{"compound": "SnVTa2Se8", "space_group": "P3m1, No. 156", "system": "uniaxial [11-20] strain of -2%", "method": "optB88-vdW", "mean density of states in a window of roughly ±0.4 eV centred on E_F [states/eV per atom]": 0.490, "spin polarization P close to the Fermi level [%]": 32.30, "largest single-site spin moment (m_max) [μ_B]": 1.378}
{"compound": "Pd4MnTiHf6", "space_group": "I4mm, No. 107", "system": "+4.5% [110]/[001] shear strain", "method": "r2SCAN", "remark": "not the ground state; doubtful", "mean density of states in a window of roughly ±0.4 eV centred on E_F [states/eV per atom]": 0.688, "spin polarization P close to the Fermi level [%]": 5.02, "largest single-site spin moment (m_max) [μ_B]": 3.643}
{"compound": "Ag4V", "space_group": "C2/m, No. 12", "method": "r2SCAN", "mean density of states in a window of roughly ±0.4 eV centred on E_F [states/eV per atom]": 0.553, "largest single-site spin moment (m_max) [μ_B]": 2.721}
{"compound": "OsV10", "space_group": "C2/m, No. 12", "method": "BLYP", "mean density of states in a window of roughly ±0.4 eV centred on E_F [states/eV per atom]": 1.327}
{"compound": "Ni7Zr4Ge6", "space_group": "Im-3m, No. 229", "method": "r2SCAN", "mean density of states in a window of roughly ±0.4 eV centred on E_F [states/eV per atom]": 0.752}
{"compound": "Hf3NbN4", "space_group": "C2/c", "method": "PBEsol", "mean density of states in a window of roughly ±0.4 eV centred on E_F [states/eV per atom]": 0.310, "ΔE relative to the Pmmm configuration [meV atom⁻¹]": -8.174}
{"compound": "V3WO8", "space_group": "Cmmm, No. 65", "system": "biaxially strained by -1% in the (001) plane", "method": "PBEsol", "mean density of states in a window of roughly ±0.4 eV centred on E_F [states/eV per atom]": 0.495, "spin polarization P close to the Fermi level [%]": 57.03, "largest single-site spin moment (m_max) [μ_B]": 1.442, "energy relative to the unstrained structure [meV atom⁻¹]": 2.802, "mean in-plane normal stress in the tension-positive convention [GPa]": -4.168}
{"compound": "Nb4O5", "space_group": "P4_2/nmc, No. 137", "system": "under biaxial strain of +2.4% in the (100) plane, other dimensions fixed", "method": "vdW-DF-cx", "mean density of states in a window of roughly ±0.4 eV centred on E_F [states/eV per atom]": 0.369}